[transition-state theory on r²SCAN+rVV10 (no better than guessing on published processes)] bare platinum(111) versus amorphous HfO2, OH coverage 6.7 nm⁻², initial uptake of tetrakis(dimethylamido)hafnium after the inhibitor butanethiol (100 Pa; a full layer wherever it stays), precursor pressure of 10 Pa (remark: this method missed its lab check on sticking probabilities; first steps on ideal surfaces, not a film's selectivity; one patch of a glass that a learned potential made; the limits are for a further step that takes 1 s or no time; this approach missed its lab check on selectivity; uptake on HfO2 may be too low; uptake on Pt(111) is rough): lower limit of log10 of the uptake rate on Pt(111) over that on HfO2 (150 °C) = -32.2, lower limit of log10 of the uptake rate on Pt(111) over that on HfO2 (250 °C) = -28.0, upper limit of log10 of the uptake rate on Pt(111) over that on HfO2 (150 °C) = -27.8, upper limit of log10 of the uptake rate on Pt(111) over that on HfO2 (250 °C) = -22.3